Calculated properties

[DFT (r2SCAN)] trigonal ScCu2InO4 (P-3m1), (0001)-plane biaxial strain: +3%, cell clamped out of plane: mean nearest-neighbour (NN) spacing = 1.934 angstrom, minimum distance from Cu to its nearest neighbors = 1.840 angstrom, longest Cu–X distance (X = first-shell neighbor) = 1.858 angstrom
[r2SCAN+D3(BJ)] TaMo2ReS8 (Pmm2), -1.5% biaxial strain in the (010) plane, other dimensions held: mean nearest-neighbour (NN) spacing = 2.390 angstrom, minimum distance from S to its nearest neighbors = 2.383 angstrom, longest S–X distance (X = first-shell neighbor) = 2.435 angstrom
[DFT-PBEsol] hexagonal TiC (titanium carbide) (P6_3/mmc), using the TiN cell parameters: mean nearest-neighbour (NN) spacing = 2.123 angstrom, average of the 6 shortest interatomic distances from the C site = 2.130 angstrom
[DFT-PBEsol] AlTaSe2Te2, 2D sheet: mean nearest-neighbour (NN) spacing = 2.610 angstrom, vertical distance between the top and bottom atoms = 3.428 angstrom, unit cell dimension a = 3.398 angstrom, lattice constant b = 6.756 angstrom, average of the 6 shortest interatomic distances from the Ta site = 2.685 angstrom
[DFT (r2SCAN)] orthorhombic Nb4CN3 (Cmmm), shear strain of +2.25% between the [001] and [010] directions: mean nearest-neighbour (NN) spacing = 2.181 angstrom, minimum distance from Nb to its nearest neighbors = 2.138 angstrom, longest Nb–X distance (X = first-shell neighbor) = 2.297 angstrom
[DFT-PBEsol] rhombohedral Li2TaVO6 (R3), using the Li2TaNbO6 cell parameters: mean nearest-neighbour (NN) spacing = 1.864 angstrom, average of the 6 shortest interatomic distances from the V site = 1.928 angstrom
[DFT-PBEsol] tetragonal ReWMo2O12 (I4mm), +2.4% strain along the [001] axis, no transverse cell relaxation: mean nearest-neighbour (NN) spacing = 1.817 angstrom, minimum distance from O to its nearest neighbors = 1.730 angstrom, longest O–X distance (X = first-shell neighbor) = 1.916 angstrom
[DFT-PBEsol] monoclinic GeSiN2O (Cm), +2.4% strain along the [001] axis, no transverse cell relaxation: mean nearest-neighbour (NN) spacing = 1.717 angstrom, minimum distance from Si to its nearest neighbors = 1.640 angstrom, longest Si–X distance (X = first-shell neighbor) = 1.750 angstrom
[DFT (r2SCAN)] orthorhombic ZrTi3S8 (C222), (001)-plane biaxial strain: -1.5%, cell clamped out of plane: mean nearest-neighbour (NN) spacing = 2.404 angstrom, minimum distance from Zr to its nearest neighbors = 2.496 angstrom, longest Zr–X distance (X = first-shell neighbor) = 2.520 angstrom
[DFT-PBEsol] Mo3S5Te, 2D sheet: mean nearest-neighbour (NN) spacing = 2.425 angstrom, vertical distance between the top and bottom atoms = 3.492 angstrom, unit cell dimension a = 5.520 angstrom, average of the 6 shortest interatomic distances from the Mo site = 2.444 angstrom
[PBE+D3(BJ)] trigonal ZrSnS3Se (P3m1), using the TiSnS3Se cell parameters: mean nearest-neighbour (NN) spacing = 2.561 angstrom, average of the 6 shortest interatomic distances from the Zr site = 2.539 angstrom
[DFT-PBEsol] WTeSe, 2D sheet, using the WTeS cell parameters: mean nearest-neighbour (NN) spacing = 2.571 angstrom, vertical distance between the top and bottom atoms = 3.840 angstrom, average of the 3 shortest interatomic distances from the Se site = 2.514 angstrom
[DFT-PBE] rhombohedral InGa4N5 (R3m), shear strain of +4.5% between the [11-20] and [1-100] directions: mean nearest-neighbour (NN) spacing = 1.976 angstrom, minimum distance from Ga to its nearest neighbors = 1.939 angstrom, longest Ga–X distance (X = first-shell neighbor) = 2.023 angstrom
[DFT-PBE] WMoGeSi3 (Amm2), -2.25% uniaxial strain along [001], other dimensions held: mean nearest-neighbour (NN) spacing = 2.577 angstrom, minimum distance from W to its nearest neighbors = 2.589 angstrom, longest W–X distance (X = first-shell neighbor) = 2.655 angstrom
[DFT-PBEsol] beta-Y2Si2O7 (C2/m), +1.5% biaxial strain in the (100) plane, other dimensions held: mean nearest-neighbour (NN) spacing = 1.759 angstrom, minimum distance from O to its nearest neighbors = 1.644 angstrom, longest O–X distance (X = first-shell neighbor) = 1.652 angstrom
[DFT-PBEsol] orthorhombic VTa2NbO8 (Cmmm), (010)-plane biaxial strain: -3%, cell clamped out of plane: mean nearest-neighbour (NN) spacing = 1.959 angstrom, minimum distance from Ta to its nearest neighbors = 1.943 angstrom, longest Ta–X distance (X = first-shell neighbor) = 2.047 angstrom